First-principles data

LiYAg2P2 (space group P-3m1) | r2SCAN+rVV10 | formation enthalpy -0.74 eV per atom
Y2MgHfSb2 (space group P-4m2) | r2SCAN | atomic volume 24.9 Å³/atom
trigonal HfN2SZr (space group No. 156) | r2SCAN | atomic volume 14.4 Å³/atom
tetragonal CsCu4Se3 (space group No. 123) | r2SCAN+rVV10 | theoretical band gap 0.00 eV
monoclinic BaGe2O6Sr (space group No. 15) | r2SCAN | atomic volume 15.8 Å³/atom
MgAl2Te4 (space group R-3m) | r2SCAN+rVV10 | theoretical Kane energy at the minimum direct band gap 0.39 eV | theoretical energy of the absorption threshold above the fundamental gap 0.92 eV
rhombohedral As2Cu3K2Na (space group No. 166), temperature: 600, bands: hse06, doping: 20 | Boltzmann transport at a constant relaxation time (r2SCAN's bands fitted to HSE06's, with spin-orbit coupling) | S (n-type, 10²⁰ cm⁻³, 600 K, constant τ) -199 uV/K | electron conductivity effective mass m*c (n = 10²⁰ cm⁻³, T = 600 K) 0.42 m_0 | complexity factor Nv*K* at an electron doping level of 10²⁰ cm⁻³ and T = 600 K 3.8 | power factor S²σ at optimal electron doping at 600 K for a relaxation time of 10 fs 30.0 μW/(cm K²) | n-type PF_max (best axis, 600 K, τ = 10 fs) 35.6 μW/(cm K²) | thermoelectric power factor (PF) anisotropy ratio, best/worst axis, with electron doping optimized for the best axis (T = 600 K) 1.9
tetragonal CdLaSn2 (space group No. 123) | r2SCAN | formation enthalpy -0.54 eV per atom
KAuTe (space group Cmcm) | r2SCAN+rVV10 | formation enthalpy -0.69 eV per atom
rhombohedral Ba2PtTe (space group No. 166) | r2SCAN+rVV10 | lowest optic-mode frequency ω_opt,min 59 cm^-1 | highest phonon frequency at Γ with the non-analytical term correction 140 cm^-1
WO2Cl2 (space group Fmm2) | r2SCAN+D4 | net magnetization 0.00 Bohr magnetons per atom
orthorhombic BrRhS (space group No. 59) | r2SCAN+rVV10 | formation enthalpy -0.58 eV per atom
hexagonal CsLuS2 (space group No. 194) | derived from a calculation of effective masses (r2SCAN on HSE06's structure, without spin-orbit coupling) | max(me*, mh*)/min(me*, mh*) from r2SCAN mean effective masses 2.56
1T-CCl2Lu2 | r2SCAN+D4 | atomic volume 20.4 Å³/atom
cubic Cu2LiSi (space group No. 225) | r2SCAN, from the optical spectrum | plasma frequency of the Drude term 7.76 eV
orthorhombic BaCl3Na (space group No. 62), temperature: 300 | Boltzmann equation in PET-MAD, on a structure that the potential relaxed and DFT didn't | average lattice thermal conductivity at room temperature from the Boltzmann transport equation with a machine-learned potential 0.72 W/m·K | BTE-calculated κ_latt in the direction of easiest heat flow at room temperature (ML interatomic potential) 0.80 W/m·K | smallest eigenvalue of κ_lat (ML potential, phonon BTE, T = 300 K) 0.58 W/m·K | max-to-min anisotropy ratio of the phonon thermal conductivity at room temperature from BTE calculations with a machine-learned force field 1.38 | MLIP-BTE average κ_lat at room temperature with no isotope scattering 0.72 W/m·K | MLIP-BTE average phonon linewidth normalized by frequency at room temperature 6.1 %
Sr3InRhO6 (space group R-3c) | r2SCAN+rVV10 | atomic volume 13.7 Å³/atom
hexagonal Al2B3NO6 (space group No. 186) | r2SCAN | atomic volume 8.4 Å³/atom
hexagonal InS2Ta (space group No. 187) | r2SCAN, from the Fermi surface | mean plasma frequency 3.69 eV
Bi2InSe4I (space group P3m1) | r2SCAN+rVV10 | atomic volume 29.9 Å³/atom
orthorhombic Ge3Hf3ReW2 (space group No. 38) | r2SCAN | net magnetization 0.00 Bohr magnetons per atom
Mg6V4O13(AsO4)2 (space group C2/m) | r2SCAN | atomic volume 12.0 Å³/atom
rhombohedral CaCs2O7Ta2 (space group No. 166) | a calculation of effective masses (r2SCAN on HSE06's structure, without spin-orbit coupling) | average hole effective mass 7.21 m_0 | DOS effective mass of electrons mde 0.59 m_0 | lightest principal electron mass 0.46 m_0 | effective electron mass mn* in the direction of largest mass 0.68 m_0 | energy separation to the next conduction band at the CBM 1.23 eV | m*_DOS,h 7.77 m_0
3R-CNb2S2 | r2SCAN+rVV10 | bandwidth of hyperbolic dispersion 0.83 eV | chroma 6 | L* value 65 | red–green coordinate a* -3 | yellowness (b*) -6 | minimum plasma frequency over polarization directions 1.82 eV